Computed values

Task: estimate the a mean-field microkinetic model on RPBE//rev-vdW-DF2 (worse than guessing on published processes) result for thermal-mode ALD Mo on Mo(110) (precursor: Mo(CH2CHCH2)4, co-reactant: N2O) (doses: 10 Pa for 2 s then 100 Pa for 10 s, with 5 s purges) (remark: this model missed its lab check; the precursor already loosens a ligand as it lands; the model has no sink for the precursor's carbon, so any that stays limits growth; saturation is unsure, as dense layers rebuild the surface; self-limited growth).
Answer: net growth per cycle of molybdenum at a deposition temperature of 400 °C 0.92 atoms/nm²